Calculated properties

Q: What does DD-r2SCAN give for C on Al's site in α-Al2O3 [R-3c] (net spin 0 μB at charge -1 and 1 μB at charge -2, in a metastable form at charge -1) (remark: it has rearranged away from the named sites; one charge is never the lowest (negative U); such values missed their lab check)?
A: The classical (Franck-Condon) emission energy for radiative electron capture at charge -1 is 1.28 eV, the optical ionization energy (vertical) for electron detrapping from charge -2 is 6.40 eV, the vertical photoluminescence energy for hole capture at charge -2 is 3.75 eV and the Franck-Condon photoionization energy for hole release from charge -1 is 8.87 eV.

Q: What does DD-r2SCAN give for the N-vacancy pair (N_O–Va_O) in β-gallium oxide (at O sites with 3 Ga neighbors (average 1.91 Å) and 4 Ga neighbors (average 2.01 Å), spin moment 0 μB in the +1 charge state and 1 μB in the 0 charge state, with the +1 charge state in a metastable structure) (remark: one charge is never the lowest (negative U); the host also self-traps holes; such values missed their lab check)?
A: The vertical photoluminescence energy for hole capture at charge 0 is 2.25 eV.

Task: estimate the HISS result for Cd on the Sn site in rutile tin dioxide [P4₂/mnm, no. 136] (N↑ − N↓ equivalent to 2 μB at q = 0 and 1 μB at q = -1) (remark: such values missed their lab check).
Answer: classical (Franck-Condon) emission energy for radiative electron capture at charge 0 1.03 eV, optical ionization energy (vertical) for electron detrapping from charge -1 3.53 eV, vertical photoluminescence energy for hole capture at charge -1 0.52 eV and Franck-Condon photoionization energy for hole release from charge 0 3.02 eV

Q: What does HISS give for W on the Hf site in hafnium oxide (HfO₂) [Pca2₁, no. 29] (N↑ − N↓ equivalent to 0 μB at q = +2 and 1 μB at q = +1) (remark: such values missed their lab check)?
A: The classical (Franck-Condon) emission energy for radiative electron capture at charge +2 is 2.55 eV, the optical ionization energy (vertical) for electron detrapping from charge +1 is 4.68 eV, the vertical photoluminescence energy for hole capture at charge +1 is 2.29 eV and the Franck-Condon photoionization energy for hole release from charge +2 is 4.42 eV.

Q: What does DD-r2SCAN give for Y on the Zr site in zirconium silicate (ZrSiO₄) [I4₁/amd, no. 141] (N↑ − N↓ equivalent to 1 μB at q = 0 and 0 μB at q = -1) (remark: such values missed their lab check)?
A: The classical (Franck-Condon) emission energy for radiative electron capture at charge 0 is 5.06 eV, the optical ionization energy (vertical) for electron detrapping from charge -1 is 7.56 eV, the vertical photoluminescence energy for hole capture at charge -1 is 0.12 eV and the Franck-Condon photoionization energy for hole release from charge 0 is 2.62 eV.

Task: estimate the HSE06 result for Sb on the N site in 2H-aluminum nitride (N↑ − N↓ equivalent to 2 μB at q = +2 and 1 μB at q = +1) (remark: the spin is unsure; such energies were too low in their lab check).
Answer: classical (Franck-Condon) emission energy for radiative electron capture at charge +2 3.52 eV, optical ionization energy (vertical) for electron detrapping from charge +1 4.83 eV, vertical photoluminescence energy for hole capture at charge +1 0.76 eV and Franck-Condon photoionization energy for hole release from charge +2 2.07 eV

Q: What does DD-r2SCAN give for the N interstitial in ordered Hf₀.₅Zr₀.₅O₂ [Pc, no. 7] (spin state with total moment 0 μB for defect charge +5 and 1 μB for defect charge +4, metastable form of the defect at charge +5) (remark: a lower electronic state was found; one charge is never the lowest (negative U); an unsure charge correction; a lower structure may be missing; such values missed their lab check)?
A: The classical (Franck-Condon) emission energy for radiative electron capture at charge +5 is 4.22 eV.

Q: What does HISS give for vanadium on the Ga site in zinc blende gallium antimonide (N↑ − N↓ equivalent to 2 μB at q = 0 and 3 μB at q = -1) (remark: such values missed their lab check)?
A: The classical (Franck-Condon) emission energy for radiative electron capture at charge 0 is 0.55 eV, the optical ionization energy (vertical) for electron detrapping from charge -1 is 0.82 eV, the vertical photoluminescence energy for hole capture at charge -1 is 0.26 eV and the Franck-Condon photoionization energy for hole release from charge 0 is 0.52 eV.

Task: estimate the DD-r2SCAN result for the N-vacancy pair (N_O–Va_O) in bixbyite indium oxide [Ia-3, no. 206] (spin state with total moment 0 μB for defect charge +3 and 1 μB for defect charge +2, metastable form of the defect at charge +2) (remark: one charge is never the lowest (negative U); the pair isn't bound at some charges; the host also self-traps holes; such values missed their lab check).
Answer: vertical photoluminescence energy for hole capture at charge +2 2.23 eV

Task: estimate the r2SCAN result for the Li-N pair (Li_Zn–N_O) in IGZO (InGaZnO₄) [P2/m, no. 10] (ordered-cation cell, O site, neighbours 2 Ga + 2 Zn, d_avg = 2.03 Å, M = 0 μB (q = 0), M = 1 μB (q = -1), metastable at q = 0) (remark: one charge is never the lowest (negative U); a lower electronic state was found; one charge would lose its carrier to a band; such energies were too low in their lab check).
Answer: classical (Franck-Condon) emission energy for radiative electron capture at charge 0 1.59 eV and Franck-Condon photoionization energy for hole release from charge 0 0.20 eV

Q: What does DD-r2SCAN give for the C interstitial in m-zirconia (N↑ − N↓ equivalent to 0 μB at q = +2 and 1 μB at q = +1) (remark: one charge is never the lowest (negative U); the host also self-traps holes; such values missed their lab check)?
A: The vertical photoluminescence energy for hole capture at charge +1 is 2.31 eV and the Franck-Condon photoionization energy for hole release from charge +2 is 5.31 eV.

Task: estimate the HISS result for a B-on-N antisite defect in h-boron nitride [P6₃/mmc, no. 194] (N↑ − N↓ equivalent to 0 μB at q = 0 and 1 μB at q = -1) (remark: such values missed their lab check).
Answer: classical (Franck-Condon) emission energy for radiative electron capture at charge 0 1.97 eV, optical ionization energy (vertical) for electron detrapping from charge -1 2.77 eV, vertical photoluminescence energy for hole capture at charge -1 3.49 eV and Franck-Condon photoionization energy for hole release from charge 0 4.29 eV